HSE06 ΔSCF on r²SCAN+rVV10 geometries run on bare a-Al2O3 surface, surface Al atom (bonded to 3 O, and to C of the adsorbate; 0.3 Å below the adsorbate-free surface's top heavy atom) beside intact adsorbed CO, θ = 0.90 nm⁻² (remark: one small patch, and a learned potential made the glass) finished: Al 2p3/2 relative binding energy (substrate line set to zero) = -0.21 eV
HSE run on 3C-silicon carbide in F-43m, Ni at the Si position (NiSi), 3C polytype, charge -1, spin 3/2, about Td symmetry, nucleus: Ni with 4 C at 1.98 Å, part of the defect and with the most spin (remark: transition-metal guests' couplings missed their lab check; much of the isotropic part may be the PAW potential's error; the orbital term is left out, and may be large) finished: ⁶¹Ni A-tensor principal value (smallest in magnitude) = 39.5 MHz, principal component of A(⁶¹Ni) with the second-largest absolute value = 39.5 MHz, principal component of A(⁶¹Ni) with the largest absolute value = 39.5 MHz, core-electron contribution to the isotropic hyperfine constant A_iso of nickel-61 = 47.3 MHz
r²SCAN+rVV10 run on isolated Ag(ads) at step B (triangular microfacet) of Re(0001) finished: E_step − E_terrace (adatom at the lower step edge) = -0.378 eV
rev-vdW-DF2 run on reaction H2* → 2 H* on Ru(10-15) precovered with 1.8 chd per nm², 1.69 nm² cell, chd: 1,3-cyclohexadiene (remark: not checked against measurements; an adsorbed state may be short-lived; it may split as it lands) finished: ΔE_r (each adsorbed species calculated separately) = -0.73 eV
r²SCAN+rVV10 run on hydroxyl-covered monoclinic HfO2(-111) with OH densities of 2.3 nm⁻² (terminal) and 2.3 nm⁻² (bridging), surface Hf atom (bonded to 6 O, and to F of the adsorbate; 1.6 Å below the adsorbate-free surface's top heavy atom) beside intact adsorbed SiF2, θ = 0.76 nm⁻² finished: shortest Hf–O bond length = 2.03 Å, largest bond length d(Hf–O) = 2.19 Å, substrate–adsorbate bond distance d(Hf–F) = 2.46 Å
HSE06-D3(BJ)//r²SCAN+rVV10 with a ωB97M-V cluster correction run on α-cristobalite SiO2(101) with 4.9 single silanols per nm², reaction Sn-O-H* + Zr(NMe2)4 → Sn-O-Zr(NMe2)3* + HNMe2 (next cycle's ligand exchange; following O-H* + SnCl4 → O-SnCl3* + HCl and then O-SnCl3* + H2O → O-SnCl2(OH)* + HCl and then O-SnCl2(OH)* + H2O → O-SnCl(OH)2* + HCl and then O-SnCl(OH)2* + H2O → O-Sn(OH)3* + HCl; the grafted Sn is bonded to one O and one OH of the surface), 1.63 nm² cell (remark: r2SCAN+rVV10 missed its lab check on barriers; no saddle was found; the barrier from the intact adsorbed state is unknown; the starting surface has a lower form) finished: overall barrier for reaction and desorption, taken as the largest uphill energy difference from any earlier to any later state = 1.28 eV
GGA-PBEsol run on Ti diffusion along the Σ3 (112)[1-10] symmetric tilt grain boundary in bcc Mo (remark: the same calculation in r2SCAN missed its lab check) finished: energy of the segregated solute minus that at its most stable site in bulk Mo = 0.11 eV
HSE06 ΔSCF on r²SCAN+rVV10 geometries run on bare monoclinic ZrO2(-111), Co atom (in C12H10Co2O6; bonded to 6 C and Co) of reacted dicobalt hexacarbonyl tert-butylacetylene (rearranged), coverage 0.75 per nm² (remark: not checked against measurements; other products may be lower; less sure for a transition metal in a compound) finished: core-level Co 2p3/2 binding-energy shift (relative to Co bonded to 5 C and Co in gaseous CCTBA) = -0.36 eV
r²SCAN-D4/SMD//B3LYP-D4 run on aqueous Si–N bond cleavage in Si(OH)3-NHSi(OH)3 (Si3N4 cluster model) by H2O with the assistance of NH3, 3 extra explicit H2O, [etchant] = 1 M, associative pathway (remark: this method missed its lab check; the change with temperature is unreliable; ωB97M-V's Si-N barriers are far below those from measured etch rates) finished: per-bond log10 TST rate (rate in s⁻¹) for 1 M etchant at T = 80 °C = 4.4
r²SCAN on HSE06 geometries run on C in Fd-3m, Mo on C's site, charge +1, spin 1/2, about C2v symmetry, nucleus: C with 4 C at 1.50 to 1.56 Å, 2.63 Å from the atom with the most spin, mean of 4 alike (remark: in a test radical the isotropic part was over 25% off the all-electron value) finished: isotropic ¹³C hyperfine coupling constant = 28.7 MHz, axial component b of the carbon-13 hyperfine tensor (A∥ = a + 2b) = 2.33 MHz
PBEsol ΔSCF on r²SCAN+rVV10 geometries run on amorphous InGaZnO4 with 6.9 OH per nm², Mo atom (in a molecule with no bond to the surface; bonded to 6 C) of intact adsorbed Mo(CO)6, coverage 0.86 per nm² (remark: its lab check passed, but had no case like this; one small patch, and a learned potential made the glass; the surface is metastable, as it has a lower form; its calibration, in a metal, may not carry over; less sure for a transition metal in a compound) finished: Mo 3d5/2 core ionization energy (relative to the vacuum level of the surface with no adsorbate, calibrated using one experimental peak) = 233.56 eV
DD-PBE0 run on O at an interstitial site in amorphous In-Ga-Zn oxide (In:Ga:Zn = 1:1:2 at. ratio), at a site where it rests at charge 0 as a peroxide ion, with O bonded to Zn at 1.97 Å, In at 2.17 Å, and O bonded to Zn at 2.06 Å, Zn at 2.06 Å, Zn at 2.41 Å (remark: a learned potential made the glass; not checked against measurements, and a related check on crystals missed; a single hole may be bound too weakly; one site in one model) finished: E_c − ε(0/-) = 0.71 eV, E_c − ε(-/2-) = 1.77 eV, acceptor ionization energy (0/-) = 2.84 eV, ε(-/2-) − E_v = 1.77 eV
rev-vdW-DF2 run on clean Al(111) surface, band of the torsion of CH3 bonded to C (mixed with the rock of CH3 bonded to C; one mode per cell) at the reacting site after the step Ru(dmbd)(CO)3 → Ru(dmbd)(CO)2* + CO* (dmbd = 2,3-dimethylbutadiene), cell area 1.1 nm² (remark: such values missed their lab check in r2SCAN+rVV10; the product may have lower forms) finished: harm. freq. = 318 1/cm
transition-state theory on rev-vdW-DF2//r²SCAN+rVV10 run on (001)-oriented silicon with a chemisorbed hydrogen adlayer (2×1 reconstruction), reaction Si(SiH3)4(g) + H* → Si(SiH3)3* + SiH4(g) (exchange with a surface group; the two bonds swap partners) at a surface Si atom, 2.36 nm² supercell (remark: not checked against measurements) finished: log_10 k(400 °C) for barrier crossing by the adsorbed reactant (k in s⁻¹) = -6.3, log_10 k(600 °C) for barrier crossing by the adsorbed reactant (k in s⁻¹) = -2.1, log_10 k(800 °C) for barrier crossing by the adsorbed reactant (k in s⁻¹) = 0.6, log_10 k(1000 °C) for barrier crossing by the adsorbed reactant (k in s⁻¹) = 2.4
HSE06 at r²SCAN's lattice run on zircon (ZrSiO4), H in an interstitial position (H_i), charge +1, C1 symmetry, local vibrational mode: the 3rd highest of 4, a bend or wag of H across its bond to O, in a phonon gap (remark: its lab check passed, but had no case like this) finished: harm. freq. = 818 1/cm
optB88-vdW//rev-vdW-DF2 run on cyclo[C(CH2O)CHCHCHCH]_ads → cyclo[C(CHO)CHCHCHCH]_ads + H_ads at the rhodium (100) surface (remark: the same calculation in rev-vdW-DF2 missed its lab check) finished: activation barrier relative to the adsorbed reactant = 0.80 eV
PBEsol on HSE06 geometries run on wurtzite AlN in P63mc, B on Al's site next to interstitial N, charge +2, spin 1/2, about Cs symmetry, nucleus: Al with 4 N at 1.85 to 1.94 Å, 2.74 Å from the atom with the most spin, mean of 2 alike (remark: the isotropic part lacks core polarization) finished: isotropic hyperfine parameter a for ²⁷Al = 44.0 MHz, ²⁷Al anisotropic hyperfine constant b (A∥ = a + 2b) = 4.13 MHz
PBEsol on r²SCAN geometries run on titanium disilicide in Cmcm, vacancy-mediated Li diffusion, substituting for Si, with an Si vacancy partner, cell setting a < c < b (remark: the same calculation in r2SCAN missed its lab check) finished: activation energy of diffusion at a fixed vacancy concentration = 0.81 eV
rev-vdW-DF2//r²SCAN+rVV10 run on bulk crystalline LaCl3 in P63/m, etch reaction LaCl3(s) + PF3(g) → LaCl3(PF3)(g) (remark: only r2SCAN+rVV10 has a lab check's verdict) finished: energy change of the overall reaction per etched atom = 2.79 eV
transition-state theory on PBEsol with r²SCAN+rVV10's prefactor run on a single Zn adatom on Au(111) (remark: the same calculation in r2SCAN+rVV10 missed its lab check on barriers; only a scale, as the barrier is under 3 kT) finished: surface-diffusion hop rate per path, lowest-barrier direction, 250 °C = 2e+11 s⁻¹, surface-diffusion hop rate per path, lowest-barrier direction, 400 °C = 3.3e+11 s⁻¹
rev-vdW-DF2//r²SCAN+rVV10 run on CF2 on the bare NiO(100) surface, associative (non-dissociative) adsorption at 0.73 nm⁻² (remark: not checked against measurements; no Hubbard U) finished: E_ad (negative values indicate attraction to the surface) = -1.83 eV
RPBE run on Cr at the fcc Ir Σ5 (310)[001] symmetric tilt GB, Γ = 1/0.94 atoms/nm² (remark: only its sign in r2SCAN was checked against measurements) finished: Δ(2γ_int) per solute atom in the Rice-Wang model, solute at its most stable site on either fracture surface (negative = embrittling) = -0.09 eV
HSE06 on r²SCAN geometries run on amorphous In2O3, In atom (bonded to 5 O; 3.44 Å from the defect) at interstitial H (charge -1; as a hydroxyl; nearest metals In at 2.6 Å, In at 2.7 Å, In at 2.9 Å, In at 3.2 Å and In at 3.2 Å) (remark: such values missed their lab check, which had only other elements; a learned potential made the glass; metals trap two of the electrons, and in HSE06 such forms are almost never as stable as charge +1; includes a lasting rearrangement of the glass) finished: C_Q (e²qQ/h) of ¹¹⁵In = 121 MHz
r²SCAN ΔSCF on HSE06 geometries run on Al2O3/In0.5Ga0.5As(001) with the substrate ending in a cation plane, O atom (bonded to 3 Al at 1.77 to 1.80 Å; 2.3 Å from the defect's centre; 2.7 Å into the amorphous Al2O3 from the interface) at an O vacancy (charge 0; 1.7 Å into the amorphous Al2O3 from the interface) in a stack (remark: atoms' shifts narrowly missed their lab check; one small model of the interface; the alloy is an ordered stand-in; includes a wider rearrangement of the stack; its carriers may lie in a trap of the stack's own) finished: change in the same atom's O 1s binding energy on introducing the defect = 1.52 eV
r²SCAN ΔSCF on r²SCAN+rVV10 geometries run on clean Ta(110) surface, Si atom (in SiH2; bonded to 2 H, and to 3 Ta of the surface) of the adsorbed product of the step SiH2Cl* → SiH2* + Cl* (earlier: SiH2Cl2 dissociates at its bond to Cl), θ = 0.81 nm⁻² (remark: its lab check passed, but had no case like this; the product may have lower forms) finished: Si 2p3/2 core-level binding energy (CLBE, Fermi-level reference, aligned to one measured peak) = 98.81 eV
r²SCAN-D4/SMD//B3LYP-D4 run on cleavage of the Ga–N bond by aqueous HF2⁻ in the GaCl2(H2O)-NHGa(OH)2(H2O) cluster model of GaN, extra explicit H2O: 3, etchant: 1 mol/L, path: alternative to lowest found, mechanism: metal binds incoming group first (remark: this method missed its lab check; the metal has fewer neighbors than in many solids, so may react far more easily than its film; the metal may hold too few waters; ωB97M-V's barriers on metals are below measured ones; forms with a further bridge, which can be much lower, were left out) finished: effective activation Gibbs energy at 25 °C (maximum rise above the lowest preceding minimum, reactants included) = 59.0 kJ/mol
r²SCAN+rVV10 run on freestanding Ga2O3 membrane with (-201) faces and 6 cation layers, taken from the β polymorph (C2/m), peroxide-capped faces, 2 added O per face per 45 Å² cell, 2×1 periodicity, orientation indexed to a = 12.2 Å, b = 3.0 Å, c = 5.8 Å (remark: not checked against measurements; rough) finished: singlet-to-triplet excitation energy = 2.4 eV
r²SCAN on a learned potential's geometries run on an extra F atom in amorphous Ti47N33O20, mean over cells (remark: a learned potential made the glass) finished: average hop distance along the lowest-barrier percolating path = 1.4 Å
r²SCAN + transition-state theory with a kT/h prefactor run on O vacancy near the interface of HfO2 on SiO2 on Si(110), 2.0 Å into the amorphous SiO2 from interface 3, the second interface of SiO2 with HfO2, total charge +1, reaction: H in the O vacancy → the vacancy + H on a nearby anion (remark: one path at one site in one model; not checked against measurements) finished: base-10 logarithm of the zero-point-corrected forward rate in s⁻¹ at 125 °C = -21.0, base-10 logarithm of the zero-point-corrected forward rate in s⁻¹ at 400 °C = -6.9
RPBE//r²SCAN+rVV10 run on Ge(001) surface with a 2×1 surface unit cell and H termination, reaction SiHCl3(g) + H* → SiHCl2* + HCl(g) (exchange with a surface group; the two bonds swap partners) at a surface Ge atom, 2.56 nm² surface cell (remark: not checked against measurements) finished: precursor-state adsorption energy before reaction (negative = bound) = 0.41 eV, ΔE_rxn from the separated reactants to the separated products = 0.76 eV, E(adsorbed products) − E(separated reactants), before desorption = 1.06 eV, energy cost of desorbing the gaseous product from the surface = -0.29 eV
PBE0-D4//rev-vdW-DF2 run on solid Fe(C10H16NO2)(hmds) (C10H16NO2 has SMILES CC([O-])=CC(C)=NCC1CCCO1), molecular crystal, space group P21/c, 4 formula units per primitive cell (remark: the same calculation in rev-vdW-DF2 missed its lab check on differences between like compounds) finished: energy of sublimation in the static-lattice approximation = 128.4 kJ/mol, ΔH_sub(298 K) estimated as ΔE_static − 2RT = 123.5 kJ/mol, ΔE_disp (D4 part of the static sublimation energy) = 137.5 kJ/mol
HSE06 on r²SCAN geometries run on amorphous multicomponent oxide with In, Ga and Zn cations in a mole ratio of 1:2:1, O atom (bonded to 1 In, 1 Ga and 2 Zn; 2.77 Å from the defect) at an O vacancy (charge +2; the missing O was bonded to 2 In and 1 Ga; nearest metals Ga at 2.4 Å, In at 2.4 Å, In at 2.4 Å, Zn at 3.0 Å and In at 3.6 Å) (remark: such values missed their lab check; a learned potential made the glass) finished: C_Q (e²qQ/h) of ¹⁷O = 4.26 MHz